Formula  Symmetry  Method  Remark  Result
CuAlCo₃W  I4/mmm  r²SCAN  doubtful  bulk modulus K 175 GPa
BiMgCa₂As  Cmc2₁  GGA-PBEsol  -  average volume per atom 27.1 Å³ per atom
CuRu₂Nb  P4/mmm  GGA-PBEsol  -  average volume per atom 13.8 Å³ per atom
AlTi₂N  R3m  rSCAN  -  average DOS within approximately ±0.2 eV of the Fermi level 0.443 states/eV per atom; avg. Fermi velocity v_F 3.761 10⁵ m/s